Calculated properties

* V_O–H complex near the a-HfO₂/a-InGaZnO₄ interface, 5.7 Å into the amorphous HfO2 from interface 1: r2SCAN (remark: one site in one model; a lower structure may be missing; the passivant doesn't stay bonded at the defect; includes a wider rearrangement of the stack; not checked against measurements) Eb (positive if bound) vs. interstitial H 5.6 Å into amorphous HfO₂, EF at the valence band maximum of amorphous InGaZnO₄ 0.25 eV, binding energy relative to interstitial H 5.6 Å into amorphous HfO₂, bound positive, Fermi level at the amorphous InGaZnO₄ conduction band edge 0.25 eV